First-principles data

α-cristobalite SiO2(101) with single silanols (one OH per surface Si) at 4.9 per nm², reaction O-La(C5H5)2* + O3 → O-La(C5H5)(C5H5O3)* (oxidant's insertion; following O-H* + LaCp3 → O-La(C5H5)2* + CpH; the grafted La is bonded to two O and two OH of the surface), cell cross-section 1.63 nm² parallel to the surface by r²SCAN+rVV10 (remark: not checked against measurements; its electronic state is in doubt) => precursor-state adsorption energy before reaction (negative = bound) -0.55 eV
fluorinated α-Al2O3(0001), with 15.3 F per nm², ligand transfer F* + CH3COCl → Cl* + CH3COF, which hands Cl to a top Al atom (originally bonded to 3 O and 3 F), 1.37 nm² cell by r²SCAN+rVV10 (remark: not checked against measurements) => adsorption energy of the unreacted molecule (negative = exothermic) -0.29 eV, reaction energy with the surface in its lowest-energy configuration found, separated reactants to separated products 0.98 eV
five-coordinate site of ScF3(100), ligand transfer F* + Al(C2H5)3 → C2H5* + AlF(C2H5)2, which hands C2H5 to a top Sc atom (originally bonded to 5 F), simulation cell with a 1.62 nm² cross-section parallel to the surface by r²SCAN+rVV10 (remark: not checked against measurements) => adsorption energy of the unreacted molecule (negative = exothermic) -2.19 eV, ΔE_rxn (separated reactants → adsorbed products, before desorption) -1.12 eV, reaction energy with the surface in its lowest-energy configuration found, separated reactants to separated products 0.70 eV
(110) ZnF2, ligand transfer F* + B(CH3)3 → CH3* + BF(CH3)2, which hands CH3 to a top Zn atom (originally bonded to 5 F), simulation cell with a 1.65 nm² cross-section parallel to the surface by RPBE//r²SCAN+rVV10 (remark: not checked against measurements) => adsorption energy of the unreacted molecule (negative = exothermic) 0.44 eV, reaction energy ΔE = E(separated products) − E(separated reactants) 0.60 eV, ΔE_rxn (separated reactants → adsorbed products, before desorption) 0.68 eV, desorption energy of the volatile product -0.08 eV
Si(111):H (1 H per top Si), etch step (*Si)GeI3 + H2O(g) → *SiH + GeI3(OH)(g) (H2O breaking the last Ge-Si back bond), computational cell spanning 1.15 nm² in the surface plane by rev-vdW-DF2//r²SCAN+rVV10 (remark: not checked against measurements) => adsorption energy of the pre-reaction complex (negative if exothermic) -0.24 eV, reaction energy ΔEr (free reactants → free products) 0.64 eV, ΔE (separated reactants → adsorbed products) 0.23 eV, desorption energy E_des of the volatile product 0.41 eV
glassy HfF4, ligand transfer F* + In(CH3)3 → CH3* + InF(CH3)2, which hands CH3 to a top Hf atom (originally bonded to 6 F), simulation cell with a 1.39 nm² cross-section parallel to the surface by RPBE//r²SCAN+rVV10 (remark: not checked against measurements; one site of one small amorphous model) => adsorption energy of the unreacted molecule (negative = exothermic) 0.01 eV, reaction energy ΔE = E(separated products) − E(separated reactants) 1.06 eV, ΔE_rxn (separated reactants → adsorbed products, before desorption) -0.05 eV, desorption energy of the volatile product 1.11 eV
β-Si3N4(10-10) with a mixed termination of 4.5 NH2 nm⁻² and 4.5 NH nm⁻², etch step (*N)2Si(OH)2 + H2O(g) → (*N)Si(OH)3 + *NH (H2O breaking the Si-N back bond; once the site has reacted with 1 H2O), computational cell spanning 1.32 nm² in the surface plane by HSE06-D3(BJ)//r²SCAN+rVV10 with a ωB97M-V cluster correction (remark: not checked against measurements) => adsorption energy of the pre-reaction complex (negative if exothermic) -0.61 eV, energy of reaction (infinitely separated reactants to product) -0.20 eV
clean InP(001) (2×4) surface reconstructed with mixed dimers, reaction SbH3(g) → SbH2* + H* (dissociative adsorption; SbH2 goes to the In atom and H to the P atom) at the two atoms of one dimer (bare In and bare P), calculated in a cell of 2.77 square nanometers by rev-vdW-DF2//r²SCAN+rVV10 (remark: not checked against measurements) => energy of adsorption of the unreacted species (exothermic taken as negative) -0.48 eV, energy change on forming the product from the separated reactants -1.13 eV
H/Ge(001)-(2×1), H-covered everywhere but the reaction site, reaction Si2H6(g) → SiH3* + SiH3* (dissociative adsorption; SiH3 goes to the Ge atom and SiH3 to the Sn atom) at neighbouring atoms of two dimers in one row (bare Ge and bare Sn), cell cross-section 2.56 nm² parallel to the surface by rev-vdW-DF2//r²SCAN+rVV10 (remark: not checked against measurements) => precursor-state adsorption energy before reaction (negative = bound) -0.40 eV, E_rxn (product vs. separated reactants) -1.59 eV
uncovered TiN(100) surface, reaction AlCl3 → AlCl2* + Cl* (dissociative adsorption), cell cross-section 1.16 nm² parallel to the surface by RPBE//r²SCAN+rVV10 (remark: not checked against measurements; its electronic state is in doubt) => precursor-state adsorption energy before reaction (negative = bound) -1.41 eV
unpassivated GaSb(110) surface, etch step *SbH + HF(g) → F (on 1 Ga) + *SbH-H (HF splitting its H-F bond; once the site has reacted with 1 HF), computational cell spanning 1.58 nm² in the surface plane by rev-vdW-DF2//r²SCAN+rVV10 (remark: not checked against measurements) => adsorption energy of the pre-reaction complex (negative if exothermic) -0.64 eV, energy of reaction (infinitely separated reactants to product) -0.05 eV, lowest-energy-product ΔE for the same dissociation, from separated reactants, bonding may differ from the equation -0.36 eV
β-Ga2O3(010), hydroxylated, terminal OH 5.8 nm⁻², bridging OH 5.8 nm⁻², reaction O-Sn(NMe2)3* + H2O → O-Sn(NMe2)2(OH)* + HNMe2 (co-reactant's ligand exchange; following O-H* + Sn(NMe2)4 → O-Sn(NMe2)3* + HNMe2; the grafted Sn is bonded to one O and one OH of the surface), cell cross-section 1.37 nm² parallel to the surface by rev-vdW-DF2//r²SCAN+rVV10 (remark: not checked against measurements; the reference surface relaxed to a lower form) => precursor-state adsorption energy before reaction (negative = bound) -0.75 eV, net reaction energy including product desorption, from separated reactants to separated products -0.25 eV, energy of the separated products relative to the separated reactants, at the best site found -0.52 eV, ΔE_rxn from the separated reactants to the adsorbed products, prior to desorption -0.09 eV
Cu(111) clean surface, reaction AlCl3 → AlCl2* + Cl* (dissociative adsorption), cell cross-section 0.88 nm² parallel to the surface by RPBE//r²SCAN+rVV10 (remark: not checked against measurements) => precursor-state adsorption energy before reaction (negative = bound) -0.18 eV, E_rxn (product vs. separated reactants) 0.00 eV
amorphous Ta2O5 with 4.7 OH per nm², reaction O-AlEt2* + H2O → O-AlEt(OH)* + C2H6 (co-reactant's ligand exchange; following O-H* + AlEt3 → O-AlEt2* + C2H6; the grafted Al is bonded to one O and one OH of the surface), 1.27 nm² cell by ωB97M-V//r²SCAN+rVV10 (remark: not checked against measurements; one patch of a glass that a learned potential made) => precursor-state adsorption energy before reaction (negative = bound) -0.90 eV, net reaction energy including product desorption, from separated reactants to separated products -1.42 eV, ΔE_rxn from the separated reactants to the adsorbed products, prior to desorption -1.83 eV, desorption energy of the gas-phase product 0.41 eV
bare (100) facet of NiO, ligand transfer O* + Hacac → O-H* + acac*, which hands acac to a top Ni atom (originally bonded to 5 O), simulation cell with a 1.38 nm² cross-section parallel to the surface by HSE06-D3(BJ)//r²SCAN+rVV10 (remark: not checked against measurements) => adsorption energy of the unreacted molecule (negative = exothermic) -1.08 eV, product energy with respect to the separated reactants -1.23 eV
otherwise clean (110)-oriented InAs surface, reaction PH3(g) + CH3* → PH2* + CH4(g) (exchange with a surface group; the molecule's H atom bonds to the surface group's C atom, and the rest of the molecule stays on the surface) at a surface In atom, neighbouring As site occupied by H, cell area 1.57 nm² by ωB97M-V//r²SCAN+rVV10 (remark: not checked against measurements) => precursor-state adsorption energy before reaction (negative = bound) -0.77 eV, net reaction energy including product desorption, from separated reactants to separated products -0.85 eV, ΔE_rxn from the separated reactants to the adsorbed products, prior to desorption -1.13 eV, desorption energy of the gas-phase product 0.28 eV
otherwise clean GaAs(111)A 2×2 surface, reaction H2(g) + CH3* → H* + CH4(g) (exchange with a surface group; the molecule's H atom bonds to the surface group's C atom, and the rest of the molecule stays on the surface) at a surface Ga atom, neighbouring As site occupied by H, cell area 1.66 nm² by HSE06-D3(BJ)//r²SCAN+rVV10 (remark: not checked against measurements) => precursor-state adsorption energy before reaction (negative = bound) -0.08 eV, net reaction energy including product desorption, from separated reactants to separated products -0.34 eV, ΔE_rxn from the separated reactants to the adsorbed products, prior to desorption -0.52 eV, desorption energy of the gas-phase product 0.18 eV
(01-12) InF3, ligand transfer F* + BCl3 → Cl* + BFCl2, which hands Cl to a top In atom (originally bonded to 6 F; already with 2 Cl in place of as many F), simulation cell with a 1.17 nm² cross-section parallel to the surface by HSE06-D3(BJ)//r²SCAN+rVV10 (remark: not checked against measurements) => adsorption energy of the unreacted molecule (negative = exothermic) -1.56 eV
uncovered AlN(10-10) surface, reaction SiH3(NiPr2) → SiH3* + NiPr2* (dissociative adsorption), cell cross-section 0.93 nm² parallel to the surface by HSE06-D3(BJ)//r²SCAN+rVV10 (remark: not checked against measurements) => precursor-state adsorption energy before reaction (negative = bound) -1.91 eV, E_rxn (product vs. separated reactants) -2.55 eV, energy of reaction from isolated reactants to product, at the best site identified -3.50 eV
hydroxylated monoclinic ZrO2(-111), with 4.5 bridging OH per nm², reaction O-H* + Si2Cl6 → O-Si(SiCl3)Cl2* + HCl (first ligand exchange; SiCl3 = trichlorosilyl), 1.33 nm² cell by rev-vdW-DF2//r²SCAN+rVV10 (remark: not checked against measurements; includes a rearrangement of the surface) => energy of adsorption of the unreacted species (exothermic taken as negative) -2.19 eV
bare (100) facet of TaC, etch step NF3(g) → F (on 1 Ta) + NF2 (on 1 Ta) (NF3 breaking its N-F bond), simulation cell with a 1.29 nm² cross-section parallel to the surface by RPBE//r²SCAN+rVV10 (remark: not checked against measurements) => adsorption energy of the unreacted molecule (negative = exothermic) 0.18 eV, product energy with respect to the separated reactants -3.48 eV
β-ZrF4 (-111) surface, ligand transfer F* + SOCl2 → Cl* + SOFCl, which hands Cl to a top Zr atom (originally bonded to 6 F), simulation cell with a 1.80 nm² cross-section parallel to the surface by rev-vdW-DF2//r²SCAN+rVV10 (remark: not checked against measurements) => adsorption energy of the unreacted molecule (negative = exothermic) -0.50 eV, reaction energy ΔE = E(separated products) − E(separated reactants) 0.53 eV, ΔE_rxn (separated reactants → adsorbed products, before desorption) 0.84 eV, reaction energy with the surface in its lowest-energy configuration found, separated reactants to separated products 0.31 eV
bare bixbyite Y2O3(111) surface, ligand transfer O* + SiF4 → O-SiF3* + F*, which hands F to a top Y atom (originally bonded to 5 O), simulation cell with a 1.94 nm² cross-section parallel to the surface by r²SCAN+rVV10 (remark: not checked against measurements) => adsorption energy of the unreacted molecule (negative = exothermic) -2.46 eV
fluorinated bixbyite In2O3(111), with 3.4 F per nm², ligand transfer F* + Sn(acac)2 → acac* + SnF(acac), which hands acac to a top In atom (originally bonded to 3 O and 3 F), 1.78 nm² cell by r²SCAN+rVV10 (remark: not checked against measurements; the reagent may bind far more strongly at the surface's O) => adsorption energy of the unreacted molecule (negative = exothermic) -1.58 eV
Rh(111) clean surface, reaction MoOCl4 → MoOCl3* + Cl* (dissociative adsorption), cell cross-section 0.99 nm² parallel to the surface by RPBE//r²SCAN+rVV10 (remark: not checked against measurements; its electronic state is in doubt; r2SCAN+rVV10's magnetism here may be an artefact) => precursor-state adsorption energy before reaction (negative = bound) -1.09 eV, E_rxn (product vs. separated reactants) -1.63 eV, energy of reaction from isolated reactants to product, at the best site identified -1.76 eV
Cl/Ge(001)-(2×1), Cl-covered everywhere but the reaction site, reaction Si3H8(g) → Si2H5* + SiH3* (dissociative adsorption) at the two atoms of one dimer (bare Ge and bare Ge), cell cross-section 2.56 nm² parallel to the surface by RPBE//r²SCAN+rVV10 (remark: not checked against measurements) => precursor-state adsorption energy before reaction (negative = bound) 0.09 eV
H-covered InN(000-1), reaction Al(CH3)3(g) + H* → Al(CH3)2* + CH4(g) (exchange with a surface group; the molecule's C atom bonds to the surface group's H atom, and the rest of the molecule stays on the surface) at a surface N atom, H on three top atoms in four, 1.30 nm² cell by ωB97M-V//r²SCAN+rVV10 (remark: not checked against measurements) => precursor-state adsorption energy before reaction (negative = bound) -2.54 eV, net reaction energy including product desorption, from separated reactants to separated products -1.19 eV, ΔE_rxn from the separated reactants to the adsorbed products, prior to desorption -1.41 eV, desorption energy of the gas-phase product 0.22 eV
clean AlAs(001)-c(4×4)β surface, reaction Al(CH3)3(g) → Al(CH3)2* + CH3* (dissociative adsorption) at the two atoms of one dimer (bare As and bare As), central dimer of the block, 1.28 nm² supercell by RPBE//r²SCAN+rVV10 (remark: not checked against measurements) => energy of adsorption of the unreacted species (exothermic taken as negative) 0.16 eV, energy change on forming the product from the separated reactants 0.03 eV
(10-10) LaCl3, ligand transfer Cl* + Al(CH3)3 → CH3* + AlCl(CH3)2, which hands CH3 to a top La atom (originally bonded to 8 Cl), simulation cell with a 1.96 nm² cross-section parallel to the surface by RPBE//r²SCAN+rVV10 (remark: not checked against measurements) => adsorption energy of the unreacted molecule (negative = exothermic) 0.14 eV, reaction energy ΔE = E(separated products) − E(separated reactants) 0.99 eV, ΔE_rxn (separated reactants → adsorbed products, before desorption) 1.44 eV, desorption energy of the volatile product -0.44 eV
clean (110) surface of InSb, reaction Sb(CH3)3(g) → Sb(CH3)2* + CH3* (dissociative adsorption; Sb(CH3)2 goes to the Sb atom and CH3 to the In atom) at two bonded surface atoms (bare In and bare Sb), cell cross-section 1.80 nm² parallel to the surface by HSE06-D3(BJ)//r²SCAN+rVV10 (remark: not checked against measurements) => precursor-state adsorption energy before reaction (negative = bound) -1.25 eV, E_rxn (product vs. separated reactants) -1.19 eV
Pt(111) clean surface, reaction BH3 → BH2* + H* (dissociative adsorption), cell cross-section 1.07 nm² parallel to the surface by RPBE//r²SCAN+rVV10 (remark: not checked against measurements; its electronic state is in doubt) => precursor-state adsorption energy before reaction (negative = bound) -1.56 eV
hydroxylated monoclinic HfO2(-111) with 2.3 terminal and 2.3 bridging OH/nm², reaction O-H* + Cu(dmap)2 → O-Cu(dmap)* + Hdmap (first ligand exchange; dmap = 1-dimethylamino-2-propoxo), cell cross-section 1.31 nm² parallel to the surface by ωB97M-V//r²SCAN+rVV10 (remark: not checked against measurements) => precursor-state adsorption energy before reaction (negative = bound) -2.42 eV, net reaction energy including product desorption, from separated reactants to separated products -0.52 eV, energy of the separated products relative to the separated reactants, at the best site found -1.54 eV, ΔE_rxn from the separated reactants to the adsorbed products, prior to desorption -2.85 eV, desorption energy of the gas-phase product 2.32 eV